DFT results

| Formula | System | Method | Remark | Result |
|---|---|---|---|---|
| Sc at the Σ9 (221)[1-10] symmetric tilt grain boundary in fcc Cu | substituting for Cu 0.5 Å from the boundary plane, one solute atom per 0.77 nm² | DFT (r2SCAN) | this method missed its lab check | segregation energy from a substitutional site in bulk Cu (negative if bound) 0.08 eV |
| Al at the Cu(111)/Ta-terminated rock-salt TaN(111) coincidence interface | 0.72 nm² of interface per solute atom, surface cell ratio 13:9, relative rotation 13.9°, residual TaN strain -2.3% / -2.3% | RPBE | not checked against measurements; an idealized interface, with no sites tried inside the TaN; the partner has distorted | segregation energy from a substitutional site in bulk Cu (negative if bound) (most stable site) -0.16 eV |
| S at the coincidence interface of Cu(111) with C-terminated 3C-SiC(-1-1-1) | one solute atom per 0.72 nm², matched at 13:9 surface cells, rotated by 13.9°, SiC strained by -1.4% and -1.4% | RPBE | not checked against measurements; an idealized interface, with no sites tried inside the SiC | segregation energy from a substitutional site in bulk Cu (negative if bound) (most stable site) -0.96 eV |
| interfacial Co at coincident Cu(111)/w-AlN(000-1) (N-terminated) | lowest-energy interstitial position, area per solute 0.72 nm², commensurate at 13:9 surface cells, twist angle of 13.9°, in-plane strains of -2.2% and -2.2% in AlN | DFT (r2SCAN) | not checked against measurements; an idealized interface, with no sites tried inside the AlN | segregation energy from a substitutional site in bulk Cu (negative if bound) -0.13 eV |